First-principles data

Within GFN1-xTB (tight binding), In4P3As (Pmm2) is found to have a lowest q = 0 optical phonon frequency ν_opt (minus sign if imaginary) of 36.65 cm-1.

Within PET-OMat-S (machine-learned potential), HPTe3 (R-3) is found to have a lowest q = 0 optical phonon frequency ν_opt (minus sign if imaginary) of -688.9 cm-1.

MnPtAs (F-43m) was studied in DFT (PBE), where its lowest q = 0 optical phonon frequency ν_opt (minus sign if imaginary) equals 159.3 cm-1.

Within PET-OMAD-S (machine-learned potential), Cd₂MgSSe₂ (Imm2, No. 44) ((001)-plane biaxial strain: -3.6%, cell clamped out of plane) is found to have a lowest q = 0 optical phonon frequency ν_opt (minus sign if imaginary) of 27.41 cm-1.

Within PET-OMat-S (machine-learned potential), Fe₂Pd (Fmmm, No. 69) is found to have a lowest q = 0 optical phonon frequency ν_opt (minus sign if imaginary) of 120.7 cm-1.

Within DFT (PBEsol), chalcopyrite cadmium silicon arsenide is found to have a lowest q = 0 optical phonon frequency ν_opt (minus sign if imaginary) of 43.93 cm-1.

AuCa₂As (Fm3̄m, No. 225) (+3% equibiaxial strain in (110)) was studied in DFT (PBE), where its lowest q = 0 optical phonon frequency ν_opt (minus sign if imaginary) equals 44.57 cm-1.

Within MACE-MPA-0 (machine-learned potential), Al₂InAsSb₂ (Cm, No. 8) is found to have a lowest q = 0 optical phonon frequency ν_opt (minus sign if imaginary) of 54.39 cm-1.

Within PET-OMAD-S (machine-learned potential), Mg₂STe (P3m1, No. 156) (-2.4% equibiaxial strain in (112̄0)) is found to have a lowest q = 0 optical phonon frequency ν_opt (minus sign if imaginary) of 56.75 cm-1.

Within PET-OMat-S (machine-learned potential), CaNa₂NI (P4/mmm, No. 123) is found to have a lowest q = 0 optical phonon frequency ν_opt (minus sign if imaginary) of 62.44 cm-1.

Within EAM (force field), WTa (Cmmm, No. 65) ([100] axis strained uniaxially by +1.5%) is found to have a lowest q = 0 optical phonon frequency ν_opt (minus sign if imaginary) of 103.0 cm-1.

Within PET-OMat-S (machine-learned potential), a two-dimensional structure of aluminum nitride (AlN) (+0.8% equibiaxial in-plane strain) is found to have a lowest q = 0 optical phonon frequency ν_opt (minus sign if imaginary) of 386.2 cm-1.

Within DFT (PBEsol), a two-dimensional structure of SnSeTe is found to have a lowest q = 0 optical phonon frequency ν_opt (minus sign if imaginary) of 21.50 cm-1.

Within MACE-MPA-0+D3(BJ) (machine-learned potential), a two-dimensional structure of Bi₂Se₂Te is found to have a lowest q = 0 optical phonon frequency ν_opt (minus sign if imaginary) of 41.08 cm-1.

Hf₂SrBaO₆ (Imm2, No. 44) was studied in r2SCAN meta-GGA, where its lowest q = 0 optical phonon frequency ν_opt (minus sign if imaginary) equals 26.07 cm-1, its average ε_∞ equals 4.213 and its long-wavelength index of refraction (isotropic average) equals 2.052.

2H delafossite copper indium oxide ((0001)-plane biaxial strain: -3%, cell clamped out of plane) was studied in PET-OMAD-S (machine-learned potential), where its lowest q = 0 optical phonon frequency ν_opt (minus sign if imaginary) equals 22.87 cm-1.